[GGA-PBE] Fe3NiB4 (space group Cm, no. 8): unit cell dimension a = 5.765 Å, lattice constant b = 5.972 Å, c-axis lattice parameter = 3.965 Å, ρ = 7.031 g/cm3, mean nearest-neighbour (NN) spacing = 1.964 Å, lattice angle β of the conventional cell = 111.2 degrees
[GGA-PBE] GeSi2N4 (space group Pm, no. 6), under biaxial strain of +1.5% in the (001) plane: calculated VBM–CBM gap = 3.6 eV
[optB88-vdW] ordered GaSb0.75P0.25 (space group P-43m, no. 215): electronic DOS in a window of about ±0.2 eV centered on the Fermi energy = 0.020 states/eV per atom
[GGA-PBEsol] Mg2TlAlI8 (space group Cmmm, no. 65): hole effective mass (harmonic mean over directions) = 0.455 mₑ
[GGA-PBEsol] MnFe3Co4 (space group Cm, no. 8), ε_biax = +2.4% in the (001) plane, all other strains zero (remark: doubtful): electronic DOS in a window of about ±0.2 eV centered on the Fermi energy = 0.939 states/eV per atom, strain energy E_s = 17.32 meV/atom
[MACE-MPA-0 (machine-learned potential)] RuCo3Cu2 (space group Pmmm) (remark: without LO-TO splitting): top zone-centre optical mode = 242 cm^-1
[PET-OMAD-S+D3(BJ) (machine-learned potential)] InAlN2 (space group Pna21): average volume per atom = 12 A^3/atom
[GGA-PBE] half-Heusler TaFeSb (space group F-43m, no. 216): average volume per atom = 18 A^3/atom
[GFN1-xTB (tight binding)] GeC7 (space group P-6m2, no. 187): average volume per atom = 11 A^3/atom
[rSCAN] Ag5AuSn2 (space group Pmm2, no. 25), same cell size and shape as Ag5CuSn2: electronic DOS in a window of about ±0.2 eV centered on the Fermi energy = 0.275 states/eV per atom
[GGA-PBE] GeSiCSn (space group R3m), -2% biaxial strain in the (0001) plane: electronic DOS in a window of about ±0.2 eV centered on the Fermi energy = 0.066 states/eV per atom, strain energy E_s = 11.13 meV/atom, mean in-plane stress (negative in compression) = -4.671 GPa
[revTPSS] cubic SrTiO3 (space group Pm-3m, no. 221): hole effective mass (harmonic mean over directions) = 1.121 mₑ